Calculated properties

missing oxygen atom near the interface of o-HfO2(100) on a-SiO2, 3.0 Å from interface 2 on the orthorhombic HfO2 side, site coordinated by 4 Hf by r2SCAN (remark: one site in one model; the same calculation in HSE06 missed its lab check) => ε(0/-2) above the valence band of orthorhombic-phase HfO2 4.39 eV